{"compound": "tetragonal La4Zn2O", "space_group": "I4/mmm", "system": "(112) face", "method": "r²SCAN+rVV10", "E_surf [J/m²]": 1.06}